Within WC, a Li1 N3 Si2(110) slab (Cmc2$_{1}$, No. 36) (9.2 Å thin film) (remark: doubtful: it includes the strain energy of another functional's geometry) is found to have a surface energy of 1.8 J/m2.

a Co1 Ni1 Si4(11$\bar{2}$0) slab (R$\bar{3}$m, No. 166) (9.4 Å thin film) was studied in rev-vdW-DF2 (remark: doubtful: it includes the strain energy of another functional's geometry), where its surface energy equals 1.8 J/m2.

Within DFT-LDA, a Mg1 O4 W1(110) slab (I4$_{1}$/amd, No. 141) (7.1 Å thin film) (remark: doubtful: it includes the strain energy of another functional's geometry) is found to have a surface energy of 0.9 J/m2.

Within DFT (PBEsol), the (010) facet of hydrophilite (CaCl$_{2}$) (12.8 Å thin film) is found to have a surface energy of 0.3 J/m2.

Within DFT (PBEsol), the (001) surface of Mg4Sb2O (I4/mmm) (7.2 Å film) is found to have a surface energy of 0.5 J/m2.

Within PBE+D3(BJ), an Al1 As2 Ga1(010) slab (Cm, No. 8) (6.0 Å thin film) (remark: doubtful: it includes the strain energy of another functional's geometry) is found to have a surface energy of 0.9 J/m2.

Within PBE+D3, an Al1 Ga1 Sb2(11$\bar{2}$0) slab (R3m, No. 160) (8.7 Å thin film) (remark: doubtful: it includes the strain energy of another functional's geometry) is found to have a surface energy of 0.7 J/m2.

Within EAM (force field), an Al3 Cu2(10$\bar{1}$0) slab (P$\bar{3}$m1, No. 164) (10.8 Å thin film) is found to have a surface energy of 1.4 J/m2.

The (010) surface of PdS2 (Pbca) (11.2 Å film) was studied in PET-OMAD-S (machine-learned potential), where its surface energy equals 0.7 J/m2.

Within rev-vdW-DF2, an Al4 Ga1 Sb5(010) slab (Imm2, No. 44) (10.9 Å thin film) (remark: doubtful: it includes the strain energy of another functional's geometry) is found to have a surface energy of 0.7 J/m2.

a TiSi2-type TiGe$_{2}$(001) slab (4.4 Å thin film) was studied in r2SCAN meta-GGA (remark: doubtful: it includes the strain energy of another functional's geometry), where its surface energy equals 1.4 J/m2.

an Al2 As5 B3(100) slab (C2, No. 5) (16.5 Å thin film) was studied in r2SCAN meta-GGA, where its surface energy equals 1.6 J/m2.